Computed values

With LDA, we obtain for the neutral antimony vacancy in In4N2AsSb [Pmm2, no. 25] (cell size N_atoms = 32) an electronic density of states near the Fermi level (within about 0.4 eV) of 0.239 states/eV per atom.

With r²SCAN, we obtain for bromine substituting for boron in hexagonal NbB2 (sublattice concentration 1/16) an electronic density of states near the Fermi level (within about 0.4 eV) of 0.330 states/eV per atom.

With LDA, we obtain for mercury substituting for gallium in GaIn3Se4 [Pmm2, no. 25] (sublattice concentration 1/4) (remark: doubtful) a net magnetic moment of the simulation cell (spin only) of 0.000 Bohr magnetons and a largest on-site spin moment of 0.000 Bohr magnetons.

With PET-OMat-S (machine-learned potential), we obtain for Al8Pt2Rh3Ir3 [Fmm2, no. 42] an isotropic shear modulus μ (Hill approximation) of 91.33 GPa, a Hill Young's modulus E_H of 237.8 GPa, a highest Γ-point phonon frequency of the simulation cell of 325.6 cm^-1, a mixing enthalpy with respect to Pmmm Rh3PtAl4 and Pmmm Ir3PtAl4 of 0.675 meV per atom, a Poisson's ratio ν_H in the Hill approximation of 0.302 and a longitudinal sound velocity v_l (polycrystalline) of 5.378 km/s.

With HISS, we obtain for V [Im-3m] an electronic density of states near the Fermi level (within about 0.4 eV) of 1.234 states/eV per atom.

With LDA, we obtain for the (100) surface of SrAg4 [I4/mmm] (8.6 Å film) (remark: doubtful) an electronic density of states near the Fermi level (within about 0.2 eV) of 0.393 states/eV per atom.

Calculations on strontium substituting for calcium in Zn3RuCa2 [R-3m, no. 166] (sublattice concentration 1/8) with r2SCAN+rVV10+SOC yield a substitution energy E_sub of 0.54 eV.

With r²SCAN, we obtain for aluminum substituting for gallium in Ga2Au2Y [I4/mmm, no. 139] (sublattice concentration 1/10) an electronic density of states near the Fermi level (within about 0.4 eV) of 0.442 states/eV per atom.